DFT results

LAK on r2SCAN geometries predicts that an O atom (bonded to 1 In and 3 Zn at 1.93 to 2.10 Å) in low-density a-InGaZnO$_4$ model with ρ = 5.53 g·cm⁻³ (defect-free, melt-quenched sample 3) (remark: such values missed their lab check; a learned potential made the glass) has a ¹⁷O quadrupole coupling constant (C_Q) of 1.80 MHz.